vdW-DF3-opt1 predicts that B19 IrW has a DOS within ~0.2 eV of E_F of 0.622 states/eV per atom and an average v_F of 5.862 10⁵ m/s.
HSE06 predicts that the (100) surface of In3GaAl2N6 (C2) (14.9 Å film) has a surface energy γ of 1.83 J m⁻².